{"formula": "AlN(10-10) surface with every topmost Al capped by one NH2 and every topmost N by one H", "case": "C atom (in C9H24HfN3; bonded to 3 H and N; one of 3 alike) of the adsorbed product of the step N-H* + Hf(NEtMe)4 → N-Hf(NEtMe)3* + HNEtMe, θ = 1.08 nm⁻²", "xc": "PBEsol ΔSCF on r²SCAN+rVV10 geometries", "remark": "not checked against measurements; the product may have lower forms", "C 1s core-level shift (CLS) vs. C bonded to 3 H and N in gas-phase TEMAH, averaged over 4 such atoms [eV]": -1.57}
{"formula": "reaction Ti(CH3CH(CH3)O)4* → Ti(CH3CH(CH2)O)(CH3CH(CH3)O)3* + H* on Si/Ti-terminated Ti5Si3(0001)", "xc": "r²SCAN+rVV10//rev-vdW-DF2", "remark": "this method puts whole depositions too far uphill; run without spin, with rev-vdW-DF2's change with spin added; the program warned about an electronic state", "reaction energy relative to isolated adsorbed species, without coadsorbate interactions [eV]": -1.31}